First-principles data

We ran GGA-PBEsol on Ru8Si (I4/mmm) and found that its cell volume per atom is 13.3 A^3/atom.
When W (I4/mmm) is calculated with rMS-RPBEl, the near-Fermi-level density of states (DOS, window half-width ≈ 0.2 eV) is 0.707 states/eV per atom and the avg. Fermi velocity vF is 7.004 10⁵ m/s.
We ran PET-OMAD-S (machine-learned potential) on Nb2PtPd3 (Pmm2) (biaxial ε∥ = +1.5%, (100) plane) and found that its cell volume per atom is 15.6 A^3/atom.
When TaTi4S7Se3 (P3m1) is calculated with rev-vdW-DF2, the near-Fermi-level density of states (DOS, window half-width ≈ 0.4 eV) is 0.364 states/eV per atom.
We ran HSE on NaBaHgBi (F-43m) and found that its cell volume per atom is 33.9 A^3/atom.
We ran TASK on TiSnTaS6 (R3) (biaxial ε∥ = +1.6%, (0001) plane) and found that its computed band-gap energy is 0.00 eV.
When Sb2AsTe (R-3m) is calculated with r²SCAN (remark: doubtful), the near-Fermi-level density of states (DOS, window half-width ≈ 0.2 eV) is 0.624 states/eV per atom and the avg. Fermi velocity vF is 10.13 10⁵ m/s.
When MgHgGe2P4 (I-4) ([001] axis strained uniaxially by -1.2%) is calculated with WC, the average electron effective mass is 0.11 m0.
When LiNiC2O6 (R-3) is calculated with HSE, the formation energy from the elements is -1.44 eV per atom.
When Y2MnPd4As3 (P-4m2) is calculated with GGA-PBEsol, the cell volume per atom is 17.9 A^3/atom.
We ran GGA-PBEsol on TiV2N (P4/nmm) and found that its lowest zone-centre optic mode frequency (negative when imaginary) is 119.5 cm⁻¹.
We ran r²SCAN on Zr2Co3NiSi4 (P-4m2) and found that its magnetization M is 0.14 μ_B/atom.
When Ga2Al4P3Sb3 (P-4m2) (biaxial ε∥ = -2.4%, (001) plane) is calculated with HSE, the computed band-gap energy is 1.01 eV.
We ran GGA-PBEsol on Zr4Ir4FeCoNi2Al4 (I-42m) (biaxial ε∥ = +1.5%, (001) plane) and found that its length of lattice vector a is 6.257 Å, its c lattice constant is 12.18 Å, its density is 10.26 g/cm3, its ⟨dNN⟩ is 2.681 Å, its smallest first-neighbour distance of iridium is 2.682 Å and its distance from Ir to its farthest first-shell neighbor is 2.692 Å.
When magnesium metaborate (MgB2O4) (I4/m) is calculated with LDA, the cell volume per atom is 9.0 A^3/atom.
When PtNb2S4Se2 (C2/m) (biaxial ε∥ = +2.4%, (010) plane) is calculated with rev-vdW-DF2, the near-Fermi-level density of states (DOS, window half-width ≈ 0.2 eV) is 0.191 states/eV per atom.